DFT results

Hf5Pt2In4 (Pnma), (001) surface
functional: DFT-r2SCAN
WF: 4.2 eV

La₂NiCu₂ (Cmcm), (010) face, spin polarization neglected
functional: DFT-r2SCAN
WF: 2.5 eV

La₂InGe₂ (P4/mbm), (301) face
functional: r2SCAN+rVV10
WF: 3.4 eV

RhB (P63/mmc), (10-13) surface
functional: DFT-r2SCAN
WF: 4.8 eV

Ti2TaC2N (P63/mmc), (10-10) surface
functional: DFT-r2SCAN
WF: 3.8 eV

ZrTi4N5 (I4/m), (001) surface
functional: DFT-PBEsol
WF: 2.8 eV

Cu₃Si₂ (R3̄m), (011̄5) face
functional: DFT-r2SCAN
WF: 4.6 eV

Hf₃NiPt₂ (Cmcm), (131) face, spin polarization neglected
functional: DFT-r2SCAN
WF: 4.1 eV

CaNiGa (P4/nmm), (001) surface, no spin
functional: DFT-PBEsol
WF: 2.3 eV

Rh₅CuIn₆ (P3̄m1), (011̄4) face
functional: r2SCAN+rVV10
WF: 4.7 eV

VW (Pm3̄m), (211) face
functional: DFT-r2SCAN
WF: 4.1 eV

RbHf2TaN4 (P-6m2), (0001) surface
functional: r2SCAN+rVV10
WF: 2.4 eV

LuTe3 (P-1), (001) surface
functional: r2SCAN+rVV10
WF: 6.2 eV

MoOsIrB (P3̄m1), (0001) face
functional: DFT-r2SCAN
WF: 5.4 eV

NiCuSb₂ (Pnnm), (010) face, spin polarization neglected
functional: DFT-r2SCAN
WF: 4.5 eV

Ni₄SnSb₁₂ (Im3̄), (310) face, spin polarization neglected
functional: DFT-r2SCAN
WF: 4.5 eV

LaZn2Ga4 (P-4m2), (112) surface
functional: DFT-PBEsol
WF: 3.6 eV

Y₄BiS₂ (Cmcm), (023) face
functional: r2SCAN+rVV10
WF: 3.2 eV

Y₃Pd₅ (Cmcm), (112) face
functional: DFT-r2SCAN
WF: 3.3 eV

CoPtP (Pmn21), (120) surface, no spin
functional: DFT-r2SCAN
WF: 5.0 eV

Ta₇N₉ (Immm), (001) face
functional: DFT-r2SCAN
WF: 3.1 eV

CaCu₃ (R3̄m), (011̄2) face
functional: DFT-r2SCAN
WF: 3.3 eV

Ga₂Al₂C (R3̄m), (0001) face
functional: DFT-r2SCAN
WF: 4.8 eV

SrCuGa (P2₁3), (100) face
functional: DFT-r2SCAN
WF: 3.0 eV

Ac₃Cu₄Ge₄ (Immm), (015) face
functional: DFT-r2SCAN
WF: 3.7 eV

Fe₂Pd₅ (C2/c), (113̄) face
functional: DFT-r2SCAN
WF: 4.7 eV

WAlGe (P3212), (11-21) surface
functional: DFT-r2SCAN
WF: 4.5 eV

PtAlSi (F4̄3m), (110) face
functional: DFT-PBEsol
WF: 4.8 eV

tetragonal Mo2B (I4/mcm), (332) surface
functional: DFT-r2SCAN
WF: 4.5 eV

SrNiCu₄ (Cmmm), (131) face, spin polarization neglected
functional: DFT-r2SCAN
WF: 3.4 eV

ZrRuTe (Pnma), (110) face
functional: DFT-r2SCAN
WF: 3.8 eV

Co₄ZnAl₃ (Im3̄m), (211) face, spin polarization neglected
functional: DFT-r2SCAN
WF: 4.6 eV